Q: What does HSE06 with spin–orbit coupling give for holes in BaSi7P10 (P1)?
A: The Seebeck coefficient α for a doping density of 1e+18/cm³ at 600 K is 666 uV/K, the Seebeck coefficient α for a doping density of 1e+19/cm³ at 600 K is 468 uV/K, the Seebeck coefficient α for a doping density of 1e+20/cm³ at 600 K is 272 uV/K and the Seebeck coefficient α for a doping density of 1e+21/cm³ at 600 K is 84 uV/K.

Task: estimate the r2SCAN with spin–orbit coupling result for holes in InAs3O9 (Cc).
Answer: Seebeck coefficient α for a doping density of 1e+18/cm³ at 600 K 743 uV/K, Seebeck coefficient α for a doping density of 1e+19/cm³ at 600 K 545 uV/K, Seebeck coefficient α for a doping density of 1e+20/cm³ at 600 K 347 uV/K and Seebeck coefficient α for a doping density of 1e+21/cm³ at 600 K 154 uV/K

Task: estimate the HSE06 with spin–orbit coupling result for conduction electrons in SrYCuTe2S (Cmcm).
Answer: Seebeck coefficient α for a doping density of 1e+18/cm³ at 600 K -482 uV/K, Seebeck coefficient α for a doping density of 1e+19/cm³ at 600 K -287 uV/K and Seebeck coefficient α for a doping density of 1e+20/cm³ at 600 K -116 uV/K

Q: What does HSE06 with spin–orbit coupling give for holes in Sr2Sn (Pnma)?
A: The Seebeck coefficient α for a doping density of 1e+18/cm³ at 600 K is 500 uV/K, the Seebeck coefficient α for a doping density of 1e+19/cm³ at 600 K is 336 uV/K, the Seebeck coefficient α for a doping density of 1e+20/cm³ at 600 K is 158 uV/K and the Seebeck coefficient α for a doping density of 1e+21/cm³ at 600 K is 41 uV/K.